[DD-PBE0 on HSE06 geometries] sapphire (aluminium oxide), Ge_Al-Hf_Al pair, charge +1, spin 1/2, about C3 symmetry, nucleus: Ge with 3 O at 1.83 Å, part of the defect and with the most spin (remark: this charge is never the stable one; the isotropic part lacks core polarization): a_iso(⁷³Ge) = -1111 MHz, anisotropic ⁷³Ge hyperfine coupling constant b (A∥ = a + 2b) = -13.8 MHz
[HSE06] magnesia, Al_Mg-V_Mg pair, charge +1, spin 1, about C2v symmetry, nucleus: O with 5 Mg at 2.02 to 2.06 Å, 3.05 Å from the atom with the most spin, mean of 2 alike: p contribution to the site's PAW-sphere spin magnetisation = 0.052 electrons
[r2SCAN] non-crystalline In–Ga–Zn oxide with [In]:[Ga]:[Zn] = 1:4:1, O atom (bonded to 2 Ga and 1 Zn; 3.31 Å from the defect) at interstitial H (charge -1; as a hydroxyl; nearest metals Ga at 2.5 Å, Zn at 2.7 Å, In at 2.7 Å, Ga at 3.0 Å and In at 3.0 Å) (remark: not checked against measurements; a learned potential made the glass; it may ionize in a larger cell; metals trap two of the electrons, and in HSE06 such forms are almost never as stable as charge +1; includes a lasting rearrangement of the glass; without the cell's charged background, about 0.2 eV higher per unit of positive charge; with the core hole its sign may differ): initial-state O 1s core-level shift (CLS) from the mean O binding energy in the defect-free film = 0.52 eV, O 1s binding energy shift in the initial-state approximation, relative to the same atom without the defect = -0.07 eV
[PBEsol on r2SCAN geometries] interstitial Sn in amorphous Cu50Zr50, relaxed from the largest voids, mean over sites (remark: the same calculation in r2SCAN missed its lab check; a learned potential made the glass; other atoms move most in some hops; single hops understate the barrier to diffusion): min Em (single hop) = 1.12 eV
[r2SCAN+rVV10] MoN(0001)/w-Al0.86Sc0.14N(0001)/MoN(0001) junction in short circuit with N termination of both electrodes, 8 cation planes thick, ordered alloy with zigzag chains of the rarer cation, NiAs-type MoN strained to fit the film, abrupt single-domain model (remark: the same calculation in HSE06 missed its lab check; an electrode reconstructed; sensitive to spin): EC − EF at the interface that the polarisation points away from = 2.74 eV, electron Schottky barrier height with polarization pointing toward the interface = 3.47 eV, hole barrier Φh at the interface with negative bound polarization charge = 1.19 eV, EF − EV at the interface that the polarisation points towards = 0.45 eV
[PBEsol on r2SCAN geometries] additional Ti atom in carbon-doped oxide (SiCOH) with one methyl per Si atom, charge 0, mean over cells' lowest sites (remark: not checked against measurements; the glass is a bond-switching model; this method may prefer other sites): formation energy in the Ti-rich limit (bulk Ti reference) = 2.15 eV, solution energy relative to a free Ti atom = -3.67 eV
[r2SCAN on HSE06 geometries] α-quartz silicon dioxide (space group P3221), Zr_Si-Li_i pair, charge 0, spin 1/2, about C2 symmetry, nucleus: Zr with 4 O at 1.95 to 2.08 Å, part of the defect and with the most spin (remark: hardly checked against measurements for such a metal; the orbital term is left out, and may be large; the isotropic part lacks core polarization; in a test radical the isotropic part was over 25% off the all-electron value): ⁹¹Zr anisotropic hyperfine coupling constant b (A∥ = a + 2b) = 11.4 MHz
[r2SCAN+rVV10//rev-vdW-DF2] reaction AlH3(N(CH3)3)* → AlH3* + N(CH3)3* on Mo(110) precovered with 5.3 I per nm², 1.12 nm² cell (remark: the same calculation in rev-vdW-DF2 missed its lab check on clean surfaces' barriers; the layer rearranges into a higher form than its reference, and a lower one may exist; no saddle, and the path may rise further): peak energy of the proposed reaction pathway with respect to the gaseous reactant = -0.98 eV
[r2SCAN on HSE06 geometries] germanium, Ga_Ge-S_Ge pair, at the measured lattice, charge 0, spin 1/2, about C3v symmetry, nucleus: Ge with 4 Ge at 2.45 to 2.46 Å, 2.45 Å from the atom with the most spin, mean of 6 alike (remark: the cell is far too small for this state; sensitive to the k-mesh): Voronoi spin population of the atom = 0.014 electrons
[r2SCAN+rVV10] clean (-111) face of ZrO2 in the monoclinic phase, surface Zr atom (bonded to 6 O, and to C of the adsorbate; 1.4 Å below the adsorbate-free surface's top heavy atom) beside intact adsorbed GaMe3, coverage 0.75 per nm²: smallest bond length d(Zr–O) = 2.05 Å, d_max(Zr–O) = 2.19 Å, Zr–C bond length to the adsorbate = 2.90 Å
[rev-vdW-DF2] RhH(CO)4 on H-precovered Rh(111) (9.9 H/nm²), 1.01 nm² cell (remark: an adsorbed state may be short-lived; it may split as it lands): net adsorbate charge (Bader partitioning of the electron density) = -0.37 e, change in work function due to adsorption = 0.47 eV, highest adsorbate normal-mode frequency (harmonic approximation) = 2050 cm^-1
[PBEsol on HSE06 geometries] zinc-blende GaAs (space group F-43m), Si on Ga's site next to a vacancy of As, charge +1, spin 1/2, about Cs symmetry, nucleus: Ga with 4 As at 2.44 to 2.49 Å, 4.04 Å from the atom with the most spin (remark: this charge is never the stable one): Voronoi spin population of the atom = 0.025 electrons